DFT-HSE06 run on InGaAs2 [Pmc21], neutral As vacancy (site 2 of 2), 32-atom cell, from the pure elements (remark: doubtful: it includes the strain energy of another functional's geometry) finished: ΔE_f = 3.0 eV
DFT-r2SCAN run on CrNbC2 [P4/mmm, no. 123] finished: net magnetic moment μ = 0.6 μ_B/atom
BEEF-vdW run on scandium thiophosphate (ScPS4), neutral v(S) (site 4 of 4) in a sheet, supercell size: 36 atoms (remark: doubtful) finished: ionization potential (IP) = 6.4 eV
HSE06+D3(BJ) run on 1T-niobium(IV) sulfide [P-3m1, no. 164], Se(S), doped with 2.78% selenium (remark: doubtful: the cells may differ in a second way, such as a distortion that only some of them made, so their differences needn't come from the stated change) finished: average DOS within approximately ±0.4 eV of the Fermi level = 0.302 states/eV per atom
WC run on MgCoCrS4 [Imma], Bi substituting for S (next to 2 Co, 1 Cr and 1 Mg), 1 in 16 (remark: doubtful: it includes the strain energy of another functional's geometry) finished: energy of substitution = 2.7 eV
DFT (LDA) run on molybdenum diarsenide (MoAs2) [C2/m, no. 12], (010)-oriented surface, t_film = 6.6 Å finished: average DOS within approximately ±0.2 eV of the Fermi level = 0.692 states/eV per atom
DFT (LDA) run on PtPdGe2S8 [C2/m, no. 12] (remark: doubtful: it relaxed to a cell whose proportions differ from the given one's by over 8%) finished: average DOS within approximately ±0.4 eV of the Fermi level = 0.141 states/eV per atom
vdW-DF2 run on Al4MgSr [P6/mmm, no. 191] finished: average DOS within approximately ±0.4 eV of the Fermi level = 0.492 states/eV per atom